## ZnTe(111)B/Li$_2$O(111) heterojunction
r2SCAN+rVV10 with HSE06 band edges results
valence offset (film less substrate): 1.23 eV
conduction offset (film less substrate): -3.40 eV

## P21/c HfO2(10-1) on P-3m1 La2O2Se(01-11)
r2SCAN+rVV10 with HSE06 band edges results
valence offset (film less substrate): -1.27 eV
conduction offset (film less substrate): 1.14 eV

## Hf$_2$N$_2$S(0001)/Cu$_2$O(111) heterojunction
r2SCAN+rVV10 with HSE06 band edges results
valence offset (film less substrate): -0.311 eV
conduction offset (film less substrate): -0.514 eV

## AlP(110)/Ge(110) heterojunction, coincidence cell 3
r2SCAN+rVV10 with HSE06 band edges results
valence offset (film less substrate): -1.88 eV
conduction offset (film less substrate): -0.283 eV

## Y$_3$Al$_5$O$_{12}$(110)/ZnTe(110) heterojunction
r2SCAN+rVV10 with HSE06 band edges results
valence offset (film less substrate): -3.21 eV
conduction offset (film less substrate): 1.00 eV

## P-4m2 InGaAs2(112) [zincblende (110)] on C2/m Al2O3(100), fit 2
r2SCAN+rVV10 with HSE06 band edges results
valence offset (film less substrate): 2.50 eV
conduction offset (film less substrate): -3.58 eV

## P4/nmm LaCuOS(001) on P-3m1 SrZn2P2(10-11)
r2SCAN+rVV10 with HSE06 band edges results
valence offset (film less substrate): -0.647 eV
conduction offset (film less substrate): 0.764 eV

## HgCdO$_2$(100)/AlN(10$\bar{1}$0) heterojunction
r2SCAN+rVV10 with HSE06 band edges results
valence offset (film less substrate): 0.0857 eV
conduction offset (film less substrate): -3.71 eV

## PbSe(100)/CaSe(100) heterojunction
r2SCAN+rVV10 with HSE06 band edges results
valence offset (film less substrate): 1.30 eV
conduction offset (film less substrate): -1.24 eV

## LiRhO$_2$(0001)/GaP(110) heterojunction
r2SCAN+rVV10 with HSE06 band edges results
valence offset (film less substrate): 0.575 eV
conduction offset (film less substrate): 1.75 eV

## Ge(110)/Si(110) heterojunction, coincidence cell 3
r2SCAN+rVV10 with HSE06 band edges results
valence offset (film less substrate): 0.919 eV
conduction offset (film less substrate): 0.475 eV
observed: the interface of Si with Ge: valence band offset = 0.22 eV (in size, 298 K, n-Ge on p-Si heterojunction, capacitance-voltage), conduction band offset = 0.15 eV (Si's edge is the higher, 298 K, n-n heterojunction, Ge grown on cleaved Si, current-voltage)

## Pmn21 Cu2MgSiS4(010) on P42/nmc ZrO2(101)
r2SCAN+rVV10 with HSE06 band edges results
valence offset (film less substrate): 3.23 eV
conduction offset (film less substrate): 0.642 eV

## In$_4$Se$_3$(010)/Ge(100) heterojunction
r2SCAN+rVV10 with HSE06 band edges results
valence offset (film less substrate): -0.206 eV
conduction offset (film less substrate): -0.253 eV

## BaMg$_2$Sb$_2$(0001)/SnO$_2$(101) heterojunction, coincidence cell 2
r2SCAN+rVV10 with HSE06 band edges results
valence offset (film less substrate): 2.80 eV
conduction offset (film less substrate): 1.11 eV

## Ba$_3$W$_2$O$_9$(01$\bar{1}$2)/PbS(110) heterojunction
r2SCAN+rVV10 with HSE06 band edges results
valence offset (film less substrate): -3.02 eV
conduction offset (film less substrate): 1.46 eV

## GeF$_2$(011)/AgI(110) heterojunction
r2SCAN+rVV10 with HSE06 band edges results
valence offset (film less substrate): -1.64 eV
conduction offset (film less substrate): 1.23 eV

## GaAs(110)/NdScO$_3$(100) heterojunction
r2SCAN+rVV10 with HSE06 band edges results
remark: 4f levels left out
valence offset (film less substrate): 3.04 eV
conduction offset (film less substrate): -1.77 eV

## Fm-3m Mg2Ge(111) on R-3m Sb2Te3(0001)
r2SCAN+rVV10 with HSE06 band edges results
valence offset (film less substrate): 0.654 eV
conduction offset (film less substrate): 0.864 eV

## Sr$_2$ZnN$_2$(001)/Cu$_2$ZnSnS$_4$(100) heterojunction
r2SCAN+rVV10 with HSE06 band edges results
valence offset (film less substrate): 0.268 eV
conduction offset (film less substrate): 0.559 eV

## VFeSb(110)/PbI$_2$(0001) [4H polytype] heterojunction
r2SCAN+rVV10 with HSE06 band edges results
valence offset (film less substrate): 1.46 eV
conduction offset (film less substrate): 0.706 eV

## cubic ZrO$_2$(110)/InGaSb$_2$(112) [zincblende (110)] heterojunction
r2SCAN+rVV10 with HSE06 band edges results
valence offset (film less substrate): -3.58 eV
conduction offset (film less substrate): 1.30 eV

## AlP(110)/GaP(110) heterojunction
r2SCAN+rVV10 with HSE06 band edges results
valence offset (film less substrate): -0.660 eV
conduction offset (film less substrate): -0.608 eV
observed: the interface of AlP with GaP (zincblende): valence band offset = 0.55 eV (GaP's edge is the higher)

## SrMg$_2$Sb$_2$(10$\bar{1}$1)/MoSe$_2$(0001) heterojunction
r2SCAN+rVV10 with HSE06 band edges results
valence offset (film less substrate): 1.05 eV
conduction offset (film less substrate): 0.946 eV

## ferroelectric orthorhombic HfO$_2$(110)/MgTi$_2$O$_5$(001) heterojunction, coincidence cell 3
r2SCAN+rVV10 with HSE06 band edges results
valence offset (film less substrate): 0.202 eV
conduction offset (film less substrate): 1.79 eV

## InAs(100)/Sr$_2$In$_2$O$_5$(100) heterojunction
r2SCAN+rVV10 with HSE06 band edges results
valence offset (film less substrate): 0.480 eV
conduction offset (film less substrate): -1.53 eV

## SrTiO$_3$(100)/LiZnP(110) heterojunction, coincidence cell 2
r2SCAN+rVV10 with HSE06 band edges results
valence offset (film less substrate): -2.85 eV
conduction offset (film less substrate): -1.36 eV

## AlInAs$_2$(112) [zincblende (110)]/Sc$_2$O$_3$(110) heterojunction
r2SCAN+rVV10 with HSE06 band edges results
valence offset (film less substrate): 3.11 eV
conduction offset (film less substrate): -1.18 eV

## Fm-3m RbBr(100) on I41/a HfGeO4(001)
r2SCAN+rVV10 with HSE06 band edges results
valence offset (film less substrate): 1.31 eV
conduction offset (film less substrate): 0.423 eV

## P4/nmm LaOF(001) on P63/mmc WSe2(0001)
r2SCAN+rVV10 with HSE06 band edges results
valence offset (film less substrate): -1.29 eV
conduction offset (film less substrate): 3.68 eV

## Pm-3m SrTiO3(100) on F-43m AlSb(100)
r2SCAN+rVV10 with HSE06 band edges results
valence offset (film less substrate): -2.98 eV
conduction offset (film less substrate): -1.20 eV

## HfSe$_2$(0001)/InP(110) heterojunction
r2SCAN+rVV10 with HSE06 band edges results
valence offset (film less substrate): -0.226 eV
conduction offset (film less substrate): -0.609 eV

## F-43m BP(110) on P21/c Pb2O3(100)
r2SCAN+rVV10 with HSE06 band edges results
valence offset (film less substrate): 0.854 eV
conduction offset (film less substrate): 0.816 eV